First-principles data

| crystal | symmetry | functional | computed band gap [eV] |
|---|---|---|---|
| VFe₂Zn₃ | P4/mmm | HSE06 | 0.00 |